formula; case; functional; partial charge on Cr from IAO population analysis [e]; mean intrinsic atomic orbital charge per pyrazole ligand [e]; ⟨q_IAO⟩ of the H₂O ligands [e]; most positive H atomic charge (IAO) [e]; spin density condensed to the chromium atom
aqueous [Cr(C3H4N2)2(H2O)4]³⁺; "octahedral, quartet, ligand bound by 2 ring N, protonated at ring N ×2; ligand, in any protonation state: pyrazole"; ωB97M-V/SMD//B3LYP-D4 with no outer waters; 1.53; 0.30; 0.22; 0.457; 2.96